Task: estimate the HSE06 result for K2LiFeF6 (space group P4/mmm, tetragonal).
Answer: HSE06 band gap reduction on ferromagnetic spin alignment 0.27 eV and HSE06 band gap in the ferromagnetic state 4.10 eV

Q: What does HSE06 give for BaSrMnGaO5 (space group Cm)?
A: The HSE06 band gap reduction on ferromagnetic spin alignment is 1.81 eV and the HSE06 band gap in the ferromagnetic state is 0.90 eV.